DFT results

amorphous indium gallium zinc oxide with an atomic ratio of In:Ga:Zn = 1:3:6, Zn atom (with a share of the trapped electrons; neighbours O at 1.94, 1.94 and 2.37 Å; nearest metal Ga at 2.36 Å; 1.82 Å from the defect) at an O vacancy holding one H (charge -1; as H on metal; the missing O was bonded to 2 Ga and 2 Zn; nearest metals Ga at 1.3 Å, Zn at 1.8 Å, Zn at 2.0 Å, Zn at 3.1 Å and Ga at 3.6 Å) by HSE06 on r2SCAN geometries (remark: such values missed their lab check; a learned potential made the glass; metals trap two of the electrons, and in HSE06 such forms are almost never as stable as charge +1; includes a lasting rearrangement of the glass) → nuclear quadrupole coupling constant C_Q of ⁶⁷Zn 39.9 MHz, EFG asymmetry parameter η 0.67
substitutional N at the Ni site 2.1 Å below the Al/Ni-terminated NiAl(110) surface, N does not stay on-site when relaxed by r2SCAN+rVV10 on rescaled rev-vdW-DF2 geometries (remark: the same calculation in rev-vdW-DF2 missed its lab check on pure metals; metastable, as the impurity lies lower away from the site) → substitution energy of N for Ni (N referenced to gas-phase NH3 minus 3/2 H2, Ni to ferromagnetic bulk Ni) 2.39 eV, segregation energy E_seg with respect to the same type of site at a depth of 4.2 Å (negative if this site is favoured) 0.03 eV
gas-phase dissociative ionization e⁻ + GeEtCl3 → GeCl3 + C2H5⁺ + 2 e⁻ by B2GP-PLYP-D3(BJ)//ωB97X-D3(BJ) (remark: not checked against measurements) → 0 K thermochemical limit for the reaction 11.35 eV
aqueous cleavage of the Si-O bond of Si(OH)2-O in the ring Si(OH)2O(SiH2O)4 (a cluster model of SiO2) by HF with H3O⁺, associative mechanism, 3 additional explicit waters, preformed etchant complex at 1 mol/L by ωB97M-V/SMD//B3LYP-D4 (remark: this method missed its lab check) → electronic energy ΔE of the prereaction complex referenced to the free reactants -46.1 kJ/mol, ΔE_elec of TS1 (Si–F formation, H transfer) vs. separated reactants -19.6 kJ/mol, Eel(INT1, adduct) − Eel(separated reactants) -39.0 kJ/mol, electronic energy of the second transition state (hydrogen transfer) with respect to the isolated reactants -26.2 kJ/mol, relative electronic energy of the second intermediate (adduct, separated reactants set to zero) -58.8 kJ/mol, relative electronic energy of TS3 (transfer of 2 H, separated reactants = 0) -28.6 kJ/mol